Calculated properties

crystal & space group & system & method & remark & result \\
\hline
CrMnSe$_4$ & P2/m, monoclinic & - & r2SCAN+rVV10 & - & density of states within about 0.2 eV of the Fermi level 0.327 states/eV per atom; spin polarisation near the Fermi level 49.34 %; largest spin moment on one atom 3.360 μB \\
HfPd$_2$Si$_2$ & I4/mmm, tetragonal & (100) slab, 3.9-Å-thick slab & vdW-DF3-opt1 & - & density of states within about 0.2 eV of the Fermi level 0.452 states/eV per atom \\
Nb8In & I4/mmm & (110) surface, 6.9 Å film & rMS-RPBEl & - & density of states within about 0.2 eV of the Fermi level 1.409 states/eV per atom \\
NbS$_6$Sn$_2$ & C2/m, monoclinic & atomically thin sheet, number of layers: 2 & DFT-LDA & - & density of states within about 0.2 eV of the Fermi level 0.220 states/eV per atom \\
CuNi$_2$ & C2/c, monoclinic & (100) slab, 9.5-Å-thick slab & HSE & doubtful: the cells may be in different spin or electronic states, so their differences needn't come from the stated change & density of states within about 0.2 eV of the Fermi level 0.263 states/eV per atom; spin polarisation near the Fermi level -7.09 %; largest spin moment on one atom 1.050 μB \\
Ni$_2$VZn & P4/mmm, tetragonal & (110) slab, 3.6-Å-thick slab & HISS & - & density of states within about 0.2 eV of the Fermi level 0.478 states/eV per atom \\
yttrium monocarbide & C2/m, monoclinic & (010) slab, 7.0-Å-thick slab & GGA-PBEsol & - & density of states within about 0.2 eV of the Fermi level 0.683 states/eV per atom \\
Cu$_2$GePd$_6$ & P$\bar{6}$2m, hexagonal & (10$\bar{1}$0) slab, 6.3-Å-thick slab & WC & - & density of states within about 0.2 eV of the Fermi level 0.532 states/eV per atom \\
CaMn4Ge6 & I-42m & (100) surface, 9.5 Å film & GGA-PBEsol & - & density of states within about 0.2 eV of the Fermi level 0.708 states/eV per atom; spin polarisation near the Fermi level -14.55 %; largest spin moment on one atom 3.298 μB \\
Ru$_2$SnU$_2$ & P4/mbm, tetragonal & (100) slab, 3.7-Å-thick slab & mBEEF & - & density of states within about 0.2 eV of the Fermi level 2.971 states/eV per atom \\
CuSn$_4$ & P4/nbm, tetragonal & (100) slab, 6.3-Å-thick slab & HSE & doubtful & density of states within about 0.2 eV of the Fermi level 0.298 states/eV per atom \\
BiCu$_2$Sc$_2$ & P4/mbm, tetragonal & (101) slab, 8.4-Å-thick slab & r²SCAN & - & density of states within about 0.2 eV of the Fermi level 0.591 states/eV per atom \\